Within r²SCAN+D3(BJ), LaAgF4 (space group P4/mmm) (remark: doubtful) is found to have a hole effective mass (harmonic mean over directions) of 6.848 m0.
Y2TaBiO8 (space group I-4m2) was studied in r²SCAN (remark: doubtful), where its hole effective mass (harmonic mean over directions) equals 2.103 m0.
BaZrNb2O8 (space group P-3m1) was studied in HLE16 (remark: doubtful), where its hole effective mass (harmonic mean over directions) equals 3.603 m0.
Within r²SCAN, Cs2KCrBr6 (space group Fm-3m) (remark: doubtful) is found to have a hole effective mass (harmonic mean over directions) of 1.681 m0.
RaAgSF (space group P4/nmm) was studied in GGA-PBEsol, where its hole effective mass (harmonic mean over directions) equals 0.657 m0, its polycrystalline shear modulus in the Voigt-Reuss-Hill approximation equals 25.78 GPa, its isotropic Young's modulus in the Voigt–Reuss–Hill (VRH) scheme equals 67.44 GPa, its C11 equals 101.1 GPa and its C12 equals 32.60 GPa.
Within GGA-PBEsol, AgCdAlTe3 (space group Cm) (remark: doubtful) is found to have a hole effective mass (harmonic mean over directions) of 0.169 m0.
Within TM, BiSbV2O8 (space group I-4) is found to have a hole effective mass (harmonic mean over directions) of 1.234 m0.
tribarium tungstate (space group R-3) was studied in r²SCAN (remark: doubtful), where its hole effective mass (harmonic mean over directions) equals 3.956 m0.
AlGaSiO5 (space group Cmc21) was studied in GGA-PBEsol (remark: doubtful: two programs disagree under PBEsol), where its hole effective mass (harmonic mean over directions) equals 1.823 m0.
hexagonal lithium peroxide was studied in r²SCAN (remark: doubtful), where its hole effective mass (harmonic mean over directions) equals 3.013 m0.
Within rev-vdW-DF2, AsP3Se6 (space group Cm) is found to have a hole effective mass (harmonic mean over directions) of 0.344 m0.
Within r²SCAN, Li2PbS2Se (space group Cmc21) is found to have a hole effective mass (harmonic mean over directions) of 0.734 m0.
Within rVV10, a sheet of InGeTe3 (space group P-31m) (2 layers) (remark: doubtful) is found to have a hole effective mass (harmonic mean over directions) of 0.195 m0.
CsGaO2 (space group C2/m) was studied in rMS-RPBEl, where its hole effective mass (harmonic mean over directions) equals 0.888 m0.
Within BLYP, NaNbRhIn (space group F-43m) (remark: doubtful) is found to have a hole effective mass (harmonic mean over directions) of 0.317 m0.
ordered Cu2ZnSi0.5Ge0.5S4 (space group Amm2) was studied in r²SCAN, where its hole effective mass (harmonic mean over directions) equals 0.506 m0 and its formation energy referenced to the I-42m phases of Cu2ZnGeS4 and Cu2ZnSiS4 equals 1.364 meV/atom.